First-principles data

Task: estimate the mBJ result for scheelite ZrGeO4 (shear strain of +2.25% between the [100] and [001] directions) (remark: doubtful).
Answer: directionally averaged hole effective mass (harmonic mean) 1.732 m_0

Task: estimate the PBEsol result for InSnO3 (P-31m).
Answer: directionally averaged hole effective mass (harmonic mean) 0.780 m_0, VRH shear modulus G 28.50 GPa, polycrystalline Young's modulus (Hill) 77.01 GPa, C11 160.7 GPa and C12 67.35 GPa

Task: estimate the TASK result for C6H8P2O4S (P2_1/m).
Answer: directionally averaged hole effective mass (harmonic mean) 1.100 m_0

Task: estimate the r2SCAN result for Cd6SSeTe4 (P3m1).
Answer: directionally averaged hole effective mass (harmonic mean) 0.262 m_0